When BaGeSiO5 (P21/c) is calculated with HSE06, the calculated E$_{gap}$ is 5.81 eV.

We ran r2SCAN+rVV10 on Rb$_{12}$Na$_{5}$MoBi$_{5}$Cl (Amm2, #38) and found that its calculated E$_{gap}$ is 0.45 eV.

We ran r2SCAN on intermetallic FeNi$_{2}$Ir$_{2}$ (R$\bar{3}$m, #166) and found that its calculated E$_{gap}$ is 0.00 eV.

We ran r2SCAN on Cu$_{21}$Mn$_{3}$Si$_{3}$O$_{12}$(PO$_{4}$)$_{5}$ (P1, #1) and found that its calculated E$_{gap}$ is 0.59 eV.

We ran GW (G0W0@r2SCAN) on the lithium tungsten oxide Li$_{2}$WO$_{4}$ (Fd$\bar{3}$m, #227) and found that its calculated E$_{gap}$ is 7.62 eV. In the lab, Li2WO4 (R-3) shows an optical gap of 3.5 eV (indirect-transition Tauc fit, Kubelka-Munk Tauc plot).

When PtBe (P4/mmm) is calculated with r2SCAN, the calculated E$_{gap}$ is 0.00 eV.

When Li$_{12}$Ge$_{2}$S$_{5}$ (R$\bar{3}$m, #166) is calculated with HSE06, the calculated E$_{gap}$ is 1.45 eV.

We ran r2SCAN on intermetallic TaPd$_{10}$Cu$_{4}$ (I4/m, #87) and found that its calculated E$_{gap}$ is 0.00 eV.

When Ca$_{5}$Sb$_{4}$O$_{15}$ (P$\bar{3}$c1, #165) is calculated with HSE06, the calculated E$_{gap}$ is 3.09 eV.

We ran HSE06 on Cs2HfSb2 (Ibam) and found that its calculated E$_{gap}$ is 0.80 eV.

When GaGe$_{2}$Sb (I$\bar{4}$2d, #122) is calculated with HSE06, the calculated E$_{gap}$ is 0.41 eV.

We ran r2SCAN on LiB6 (Cmmm) and found that its calculated E$_{gap}$ is 1.42 eV.

When ordered Sr$_{0.5}$Ca$_{0.5}$O (R$\bar{3}$m, #166) is calculated with r2SCAN+rVV10, the calculated E$_{gap}$ is 3.85 eV.

When the barium palladium selenide BaPdSe (Cmcm, #63) is calculated with r2SCAN, the calculated E$_{gap}$ is 0.46 eV.

We ran HSE06 on Zn$_{3}$Ga$_{4}$Al$_{3}$Ge$_{3}$N$_{13}$ (P2$_{1}$, #4) and found that its calculated E$_{gap}$ is 3.60 eV.

We ran r2SCAN+rVV10 on Li3Cd20SbSe24 (R3) and found that its calculated E$_{gap}$ is 0.43 eV.

We ran HSE06 on TaNClF (C2/m, #12) and found that its calculated E$_{gap}$ is 3.48 eV.

When the lanthanum platinum nitride La$_{2}$PtN$_{2}$ (I4/mmm, #139) is calculated with HSE06, the calculated E$_{gap}$ is 0.18 eV.

We ran HSE06 on ordered KTa$_{0.5}$Nb$_{0.5}$Te$_{2}$ (P$\bar{6}$m2, #187) and found that its calculated E$_{gap}$ is 0.90 eV.

We ran r2SCAN on the nickel silicide Ni$_{25}$Si$_{9}$ (P$\bar{3}$, #147) and found that its calculated E$_{gap}$ is 0.00 eV.

We ran HSE06 on the calcium plutonium oxide CaPuO$_{4}$ (C2/m, #12) and found that its calculated E$_{gap}$ is 1.55 eV.

When the cesium aluminum tungsten oxide CsAlW$_{2}$O$_{8}$ (P$\bar{3}$m1, #164) is calculated with r2SCAN+rVV10, the calculated E$_{gap}$ is 5.21 eV.

When KNa5As2 (Immm) is calculated with HSE06, the calculated E$_{gap}$ is 0.31 eV.

When the potassium copper arsenide K$_{2}$CuAs (Cmcm, #63) is calculated with an optimally tuned hybrid with spin-orbit coupling, the calculated E$_{gap}$ is 2.33 eV.